Simulation summary

- Si (Fd-3m, No. 227), in biaxial tension in (100), equal strains in the plane, free along its normal: DFT (r2SCAN) strain along the plane normal under 19.5% biaxial strain -23.7 %, strain along the plane normal under 20% biaxial strain -28.1 %
- interstitial Cl in a non-crystalline In-Ga-Zn mixed oxide (In:Ga:Zn = 4:2:3 by moles of metal), at a site where it rests at charge -1 as a chloride ion, with Cl bonded to Zn at 2.61 Å, In at 2.61 Å, In at 2.87 Å, In at 2.90 Å, Fermi level at the conduction band minimum, against ½Cl2: HISS (remark: a learned potential made the glass; not checked against measurements; one site in one model) defect formation energy E^f[X^q] for q = -1 -0.96 eV
- the aqueous equilibrium [AsCl(OH)2] + Cl⁻ + H⁺ ⇌ [AsCl2(OH)] + H2O: r2SCAN-D4/SMD//B3LYP-D4 with no outer waters and a literature proton hydration energy (remark: not checked against measurements, and ωB97M-V/SMD's mean absolute error on binding constants is 8.1 log units) log K at 25 °C 3.7
- TiN(111) bearing a full monolayer of O on the next N sites, one third of them capped with H, vs. amorphous SiO2 at 4.1 OH/nm², initial uptake of dicarbonyl(methylcyclopentadienyl)(nitrosyl)molybdenum with no inhibitor, precursor at 10 Pa: transition-state theory on optB88-vdW//r2SCAN+rVV10 (no better than guessing on published processes) (remark: r2SCAN+rVV10 missed its lab check on sticking probabilities; first steps on ideal surfaces, not a film's selectivity; one patch of a glass that a learned potential made; the limits are for a further step that takes 1 s or no time; the slab has a lower form; this approach missed its lab check on selectivity; uptake on oxidised TiN may be too low) lower bound on log₁₀(r_TiN,ox/r_SiO2) for oxidized TiN at 150 °C -10.8, upper limit of log10 of the uptake rate on oxidised TiN over that on SiO2 at 150 °C 0.3
- OH-terminated amorphous TiO2 (4.1 OH nm⁻²), reaction O-H* + Hf(NMe2)4 → O-Hf(NMe2)3* + HNMe2 (Hf(NMe2)4 = tetrakis(dimethylamido)hafnium) at a full inhibitor layer of ethanol (bound by EtOH + OH* → C2H5O* + H2O; 4.1 per nm²), less one molecule per cell,, 1.46 nm² cell, gas at 10 Pa: transition-state theory on optB88-vdW//r2SCAN+rVV10 (remark: not checked against measurements; one patch of a glass that a learned potential made; with estimated vibrations) log10 of the rate constant from the adsorbed state in s⁻¹ at 250 °C 0.7
- initially bare Ge(100), with buckled dimers (p(2×2)), after adsorbing 4.7 HCl per nm², 1.28 nm² cell: rev-vdW-DF2//r2SCAN+rVV10 (remark: a rebuilt layer, which a real surface needn't reach; r2SCAN+rVV10 missed its lab check on level shifts) shift of the vacuum level from the unmodified surface, relative to the potential deep in the slab 1.06 eV
- clean a-InGaZnO4 slab, Al atom (in CH3AlCl; bonded to C and Cl, and to 2 O of the surface) of reacted AlMe2Cl (split into CH3AlCl (on O) and CH3 (on O)), coverage 0.86 per nm²: r2SCAN+rVV10 (remark: one small patch, and a learned potential made the glass; other products may be lower) length of the Al–C bond 1.93 Å, length of the Al–Cl bond 2.20 Å, minimum Al–O bond distance to the substrate 1.79 Å, length of the longest bond from aluminum to surface oxygen 1.82 Å, height above the topmost non-hydrogen atom of the adsorbate-free surface 0.2 Å
- gaseous ReO2Cl2⁺, singlet, cation of: dichlorodioxorhenium: ωB97X-D3(BJ) energy of zero-point vibrations 0.277 eV, lowest normal-mode frequency (harmonic) 138 cm⁻¹, ω_max (harmonic) 1150 cm⁻¹
- NaCl-type GaN with In substituting 41.7% of the cations, stress-free, one quasi-random Ga28In20N48 cell: r2SCAN+rVV10 effective coordination number (ECN) of Ga 4.7, mean Ga bond length 2.062 Å, effective coordination number (ECN) of In 5.8, mean In bond length 2.286 Å, effective coordination number (ECN) of N 4.8, mean N bond length 2.136 Å
- w-GaN:B with B at 4.17% of cation sites, (0001) film at -1% biaxial strain, one quasi-random Ga46B2N48 cell: r2SCAN+rVV10 (remark: this method missed its lab check) high-frequency dielectric constant perpendicular to the c axis 5.30, extraordinary component of the high-frequency dielectric tensor, E ∥ c 5.55
- Si0.5Ge0.5(100)-(2×1):H with one H per dimer atom, C atom (in C2H5; bonded to 2 H and C, and to Si of the surface) of reacted C2H4 (turned into C2H5 (with H from the slab, on Si)), coverage 0.82 per nm²: r2SCAN ΔSCF on r2SCAN+rVV10 geometries (remark: not checked against measurements; one random arrangement of the alloy; other products may be lower) C 1s core-level shift (CLS) from the line of C with bonds to 2 H and to C in gas-phase C2H4 -2.06 eV, initial-state contribution to the C 1s core-level shift relative to C bonded to 2 H and C in gas-phase C2H4 0.30 eV, C 1s final-state shift vs. C with 2 H and one C as nearest neighbors in C2H4 vapor -2.36 eV
- 7-cation-layer α-Al2O3(0001) slab (corundum, R-3c) in vacuum, indexed on a 4.8 × 4.8 × 13.0 Å cell, 2×2 cell, bare, doped with 1 Y for Al per 78 Å² cell, dopants in the second cation layer: LDA on r2SCAN+rVV10 geometries (remark: the same calculation in r2SCAN+rVV10 missed its lab check) segregation energy of Y dopants from mid-film sites (negative if energetically favourable) -0.055 eV per Y
- conversion of adsorbed CHCHCHCHCHO and adsorbed oxygen into adsorbed CHCHCCHCHO and adsorbed OH on Cu(111): harmonic transition-state theory on RPBE//rev-vdW-DF2 log10 of the forward rate coefficient in s⁻¹ per surface site at 200 °C, for unit coverages of the reactants 5.8, log10 of the forward rate coefficient in s⁻¹ per surface site at 300 °C, for unit coverages of the reactants 7.0, log10 of the forward rate coefficient in s⁻¹ per surface site at 400 °C, for unit coverages of the reactants 8.0, log10 of the backward rate constant in site⁻¹ s⁻¹ at 300 °C and unit coverages 5.7
- (10-10) surface of β-Si3N4 covered by 4.5 NH2 and 4.5 NH per nm², reaction N-H* + SiMe3(NMe2) → N-SiMe3* + HNMe2 (first ligand exchange), 1.32 nm² cell: rev-vdW-DF2//r2SCAN+rVV10 (remark: r2SCAN+rVV10 missed its lab check on barriers) forward reaction barrier from the adsorbed state 1.78 eV, ΔE‡ measured from the infinitely separated reactants 1.13 eV, E_b,rev referenced to the adsorbed products 1.55 eV, max(E_j − E_i) over all states i and later states j of the reaction path, including the desorbed state 1.78 eV
- gas-phase formation of W(C2H5)Cl5 and Zn(C2H5)Cl from WCl6 and Zn(C2H5)2 via ligand exchange: ωB97M-V//ωB97X-D3(BJ) (ωB97X-V for some structures) Eckart transmission coefficient for the highest-energy transition state at 100 °C 1, Eckart transmission coefficient for the highest-energy transition state at 200 °C 1, Eckart transmission coefficient for the highest-energy transition state at 300 °C 1, Eckart transmission coefficient for the highest-energy transition state at 400 °C 1
- pristine TiN(100), reaction Ru(EtCp)(dmpd) → Ru(dmpd)* + EtCp* (Ru(EtCp)(dmpd) = (2,4-dimethylpentadienyl)(ethylcyclopentadienyl)ruthenium) at a full inhibitor layer of ethanol (bound by EtOH → C2H5O* + ½ H2; 6.7 per nm²), 1.78 nm² cell, gas at 10 Pa: transition-state theory on optB88-vdW//r2SCAN+rVV10 (remark: not checked against measurements; a surface atom is drawn up, over an unknown barrier; from a constrained structure, not a true saddle; with estimated vibrations) E_a(from adsorbed state, 250 °C) in the Arrhenius rate law 6.39 eV, log10 of the rate constant from the adsorbed state in s⁻¹ at 250 °C -47.7, decadic logarithm of the reaction probability per incident molecule at 250 °C -60.6